1. hexagonal Rh3Sn2B (space group P6/mmm): DFT (PBEsol) bulk modulus B 174 GPa
2. rhombohedral Zn3GaN3 (space group R3m): r2SCAN meta-GGA bulk modulus B 161 GPa
3. tetragonal YZr2VO8 (space group I-4): r2SCAN meta-GGA bulk modulus B 179 GPa
4. K2AuTaO4 (space group P4/mmm): r2SCAN meta-GGA bulk modulus B 127 GPa
5. orthorhombic PbO2 (space group Pbca): r2SCAN meta-GGA bulk modulus B 143 GPa; vs lab value: PbO2 (P42/mnm): bulk modulus 170 GPa
6. monoclinic YBiW2O9 (space group C2/c): r2SCAN meta-GGA bulk modulus B 45 GPa
7. Ru2NbGe (space group I4/mmm): r2SCAN meta-GGA bulk modulus B 251 GPa
8. HfTa3Co2 (space group Fmm2): r2SCAN meta-GGA bulk modulus B 210 GPa
9. triclinic Hf7OsO16 (space group P1): r2SCAN meta-GGA bulk modulus B 242 GPa
10. orthorhombic Ba3Sr9Bi4Br12 (space group Pmmm): r2SCAN meta-GGA bulk modulus B 26 GPa
11. orthorhombic Pt3Ga2GeSi3 (space group Pcca): r2SCAN meta-GGA bulk modulus B 151 GPa
12. tetragonal Mo2Si (space group I4/mcm): r2SCAN meta-GGA bulk modulus B 260 GPa
13. rhombohedral Ho3Pt2 (space group R-3): r2SCAN meta-GGA bulk modulus B 81 GPa
14. orthorhombic La2InAlO6 (space group Cmc21): r2SCAN+rVV10 bulk modulus B 105 GPa
15. orthorhombic RbGa3O5 (space group Pbcm): r2SCAN meta-GGA bulk modulus B 148 GPa
16. Al4Si4C7 (space group R-3m): r2SCAN meta-GGA bulk modulus B 196 GPa
17. hexagonal HfFe6Sn6 (space group P6/mmm): r2SCAN meta-GGA bulk modulus B 114 GPa
18. tetragonal BeGe2B2O8 (space group I41/acd): r2SCAN meta-GGA bulk modulus B 266 GPa
19. trigonal BiSbSiO6 (space group P312): r2SCAN meta-GGA bulk modulus B 170 GPa
20. orthorhombic CaTe2O7 (space group Imma): r2SCAN meta-GGA bulk modulus B 108 GPa
21. orthorhombic CsAsSeS5 (space group Pmn21): r2SCAN+rVV10 bulk modulus B 12 GPa
22. orthorhombic InAl2As3 (space group Cmc21): r2SCAN meta-GGA bulk modulus B 70 GPa
23. Pt2GaGe (space group Pmn21): r2SCAN meta-GGA bulk modulus B 157 GPa
24. YThFeCo3Al2 (space group Pmma): r2SCAN meta-GGA bulk modulus B 86 GPa
25. Co4GeC13O13 (space group P-1): r2SCAN+rVV10 bulk modulus B 10 GPa
26. triclinic CrW2O9 (space group P-1): r2SCAN+rVV10 bulk modulus B 44 GPa
27. orthorhombic B3AsO6 (space group P212121): r2SCAN+rVV10 bulk modulus B 17 GPa
28. tetragonal Na2Mg2OS2 (space group I4/mmm): r2SCAN+rVV10 bulk modulus B 63 GPa
29. monoclinic Ga2Se5 (space group C2/m): r2SCAN+rVV10 bulk modulus B 24 GPa
30. monoclinic Cd(NH3)F2·H2O (space group Cm): r2SCAN+D4 bulk modulus B 55 GPa
31. rhombohedral Sc6Ni12IrPt3Si7 (space group R3m): r2SCAN meta-GGA bulk modulus B 183 GPa
32. triclinic NaYP2S6 (space group P-1): r2SCAN meta-GGA bulk modulus B 29 GPa